When the recoil ejection of MoCl from the surface of (110) surface of molybdenum, initially bare, with 7.2 chlorine atoms added per square nanometer (kick along the outward normal to the group MoCl as a whole with ligands that it shared with its neighbours, which has 10 Mo-Mo, 1 Mo-Cl and 2 Cl-Mo bonds to the surface and whose Mo lies 1.90 Å below the highest atom, 0.84 nm² cell at 0 K, one trajectory after a recoil of 10.42 eV) is calculated with r2SCAN molecular dynamics, the magnetic moment within the MoCl's atomic spheres (at 14.59 fs) is 0.00 μB, the magnetic moment within the MoCl's atomic spheres (at 30 fs) is 1.66 μB, the magnetic moment within the MoCl's atomic spheres (at 44.56 fs) is 2.65 μB, the magnetic moment within the MoCl's atomic spheres (at 67.12 fs) is 3.23 μB, the magnetic moment within the MoCl's atomic spheres (at 88.94 fs) is 3.54 μB and the magnetic moment within the MoCl's atomic spheres (at 115.12 fs) is 3.83 μB.